Calculated properties

formula; symmetry; case; method; result
NiCu₂; P3̄m1, trigonal; -; EAM (force field); atomic volume 11.5 A^3/atom
CsK₂Br₃; Immm, orthorhombic; P = 2 GPa; evGW@r2SCAN; computed E_gap 7.95 eV